Calculated properties

AlScIn2N4 (aluminum scandium indium nitride) (space group R-3m) by LDA -> CBM effective mass 0.50 m₀